Simulation summary

Mg₃Pd₄Al₂ (space group #164), neutral Mg vacancy defect (VMg) (8-fold site), 36-atom cell | TM | DOS within ~0.4 eV of EF 0.396 states/eV per atom
Nb₃B₂ (101) surface (space group #127), 5.8 Å film | HSE06 | DOS within ~0.2 eV of EF 0.432 states/eV per atom
CoPtCu (100) surface (space group #107), 10.6 Å film | EAM (force field) | surface energy γ 2.49 J/m²
CaThBr₆ (space group #51), 2D sheet, 2 layers | HSE06+D3(BJ) (remark: doubtful: the cell may not be fully relaxed) | electron affinity 3.92 eV
K₂CdCl₄ (space group #12) | HSE06 | minimum interatomic distance 2.544 Å
ZrSHCl (space group R3m), sheet, 1 layer | r²SCAN+D3(BJ) | hole eff. mass (directional harmonic avg.) 0.611 m_0
Nb₆SeS (space group #200) | PBEsol+DMFT | theoretical Eg 0.00 eV
InAl₂GaP₂Sb₂ (space group #1) | MS2 (remark: doubtful: it includes the strain energy of another functional's geometry) | E_f -0.33 eV per atom
Fe2PtNi5 (space group Cmmm) | PBEsol | cell length a 7.140 Å | lattice parameter b 7.142 Å | unit-cell edge length c 3.544 Å
Sc5SnTe5 (space group C2/m) | vdW-DF-C09 | theoretical Eg 0.00 eV
TiMo (space group #59) | PET-OMat-S (machine-learned potential) | E_f -0.08 eV per atom
Ba2Nb5O9 (space group P4/mmm) | PBEsol | DOS within ~0.4 eV of EF 0.202 states/eV per atom
Ca4Mg (space group I4/m), (110) surface, 20.3 Å film | HSE06 (remark: doubtful: it includes the strain energy of another functional's geometry) | surface energy γ 0.50 J/m²
HfZr3CN3 (space group P4mm), neutral Zr-on-Hf antisite, 32-atom cell | PBEsol | DOS within ~0.4 eV of EF 0.290 states/eV per atom
LaAlGe₂ (001) surface (space group #63), 4.7 Å film | HSE06 (remark: doubtful: it includes the strain energy of another functional's geometry) | surface energy γ 0.55 J/m²
Cs2KRhCl6 (space group Fm-3m), (110) surface, 11.2 Å film | r2SCAN | electron affinity 4.17 eV
TaCo3 (space group P63/mmc), (0001) surface, 8.2 Å film | SOGGA | E_vac − EF 4.93 eV
Ca₅SbP₂ (space group #140), neutral interstitial Ca (Caᵢ), 32-atom cell, from the pure elements | HSE06 (remark: doubtful: it includes the strain energy of another functional's geometry) | formation energy 2.48 eV
Pt₇Ag₂ (space group #162) | PET-MAD-S 1.6 (machine-learned potential) | C44 29.90 GPa | Poisson's ratio νH in the Hill approximation 0.384 | polycrystalline longitudinal elastic wave velocity vl 3.769 km/s | polycrystalline transverse sound velocity 1.636 km/s | θD^el 219.4 K
Cs₂K₂CdP₂ (space group #166) | r2SCAN | E_f -0.46 eV per atom
SrPd2Au4 (space group I4/mmm) | r2SCAN | E_f -0.46 eV per atom
NaZnP (space group #194), Li-on-Zn substitution (LiZn), 1 in 8 | r2SCAN | cell length a 4.006 Å | unit-cell edge length c 8.586 Å | avg. dopant–NN distance (3 neighbors) 2.324 Å | relative change in mean atomic volume 0.013 %
Hf₂Ni (101) surface (space group #140), 10.0 Å film | MS2 | DOS within ~0.2 eV of EF 1.064 states/eV per atom
Ti₈MoSi₃C₃ (space group #8), middle pair | optPBE-vdW (remark: doubtful: it includes the strain energy of another functional's geometry) | pair binding energy (negative = bound) -0.028 eV
ScZrInGa (110) surface (space group #99), 8.7 Å film | r2SCAN | mean nearest-neighbour (NN) spacing 2.946 Å | height difference between the highest and lowest nuclei in the film 6.763 Å | minimum interatomic distance 2.857 Å
ZrPd2Al5, (100) film, about 10 Å thick (on the ordered crystal's own axes), with In for the outermost Al | r2SCAN | E_vac − EF 4.27 eV
Mg₄CuIn (010) surface (space group #15), 12.4 Å film | WC | E_vac − EF 3.34 eV
SrCa₂Mg₂Ga₂ (112̄0) surface (space group #166), 7.3 Å film | r2SCAN | surface energy γ 0.77 J/m²
Sc₅Ni₂Bi (space group #140), neutral Bi vacancy defect (VBi), 32-atom cell | r2SCAN | mean outward relaxation of the nearest neighbours around the defect -0.034 Å | maximum displacement of a host atom from its unrelaxed position 0.164 Å
MgCd2Hg2S5 (space group I-4m2) | HSE06 | cell volume per atom 25.1 Å3/atom
HfRhAs (space group #189) | HSE06 | theoretical Eg 0.00 eV
SrAu₃Sn₃ (space group #59) | SOGGA | DOS within ~0.4 eV of EF 0.350 states/eV per atom